DFT results

With r2SCAN meta-GGA, we obtain for YInCu₂O₄ (space group R3̄m) (1:1 superlattice) a crystallographic density D_x of 5.618 g cm⁻³, a nearest-neighbor distance averaged over all atoms of 1.926 Å, a unit cell dimension a of 3.428 Å, a lattice parameter c of 34.39 Å, a mean separation ⟨d⟩ between yttrium and its 6 closest neighbors of 2.253 Å and a mean separation ⟨d⟩ between indium and its 6 closest neighbors of 2.220 Å.
Calculations on Hf₄VS₆Se₄ (space group P3m1) with PBEsol+DMFT yield a theoretical bandgap energy of 0.00 eV.